Computed values

GGA-PBEsol gives ordered Hf0.25Zr0.25Ti0.5NbGe in Amm2 (under 16 GPa pressure) a theoretical electronic band gap of 0.00 eV.